rev-vdW-DF2 run on dissociation of adsorbed MoOF4 into adsorbed MoOF3 and F on Al-precovered Mo(110) (14.3 Al atoms per nm²), cell cross-section 1.12 nm^2 (remark: this method missed its lab check on clean surfaces' barriers) finished: energy of the transition state relative to the gas-phase reactant = -3.06 eV, energy of the transition state less that on the clean surface, both relative to the gas = 0.37 eV
rev-vdW-DF2 run on dissociation of adsorbed CH3CH2OH into adsorbed CH3CH2O and H on the Rh(111) surface precovered with 1.9 MeCp ligands per nm², cell cross-section 1.57 nm^2 (remark: this method missed its lab check on clean surfaces' barriers; any barrier to entering the layer is left out) finished: energy of the transition state relative to the gas-phase reactant = -0.02 eV
optB88-vdW//rev-vdW-DF2 run on adsorbed HCOOH → adsorbed HCOO + adsorbed H on Ru(0001) bearing 1.3 adsorbed chd per nm², 1.59 nm² cell, chd: 1,3-cyclohexadiene (remark: the same calculation in rev-vdW-DF2 missed its lab check on clean surfaces' barriers; the search may have missed a lower arrangement of the layer; any barrier to entering the layer is left out) finished: energy of the transition state relative to the gas-phase reactant = -0.65 eV
optB88-vdW//rev-vdW-DF2 run on H loss from SiH4* to give SiH3* and H* on the Si-terminated (10-12) facet of TaSi2 already carrying 7.9 Br adatoms per nm², cell cross-section 1.53 nm^2 (remark: the same calculation in rev-vdW-DF2 missed its lab check on clean surfaces' barriers; the layer has a lower arrangement that the search missed; the surface itself rearranges; the layer rearranges into a higher form than its reference, and a lower one may exist; may include a further rebuilding of the surface; getting through the layer probably has a higher barrier) finished: energy of the transition state relative to the gas-phase reactant = 1.30 eV
RPBE//rev-vdW-DF2 run on the reaction Si3H8* → SiH3SiH2SiH2* + H* on Si-terminated C54-TiSi2(111) precovered with 1.7 C6H6 per nm², 1.82 nm² cell (remark: the saddle is mainly another motion than the bond's breaking) finished: energy of the transition state relative to the gas-phase reactant = 0.41 eV
r²SCAN+rVV10//rev-vdW-DF2 run on reaction Pt(CH3)3(Cp)* → Pt(CH3)3* + (Cp)* on Si-terminated PtSi(011) (axes b < a < c) precovered with 17.7 Pt per nm², cell cross-section 1.58 nm^2 (remark: the same calculation in rev-vdW-DF2 missed its lab check on clean surfaces' barriers; the barrier may be far too high, as the path may not begin at the reactant's lowest pose; the surface itself rearranges) finished: energy of the transition state relative to the gas-phase reactant = -1.77 eV
RPBE//rev-vdW-DF2 run on reaction Ir(EtCp)(cod)* → Ir(cod)* + (EtCp)* on Ir(211) precovered with 7.7 CO per nm², 1.82 nm² cell, cod: 1,5-cyclooctadiene (remark: any barrier to entering the layer is left out; DFT didn't follow the whole path) finished: energy of the transition state relative to the gas-phase reactant = 2.19 eV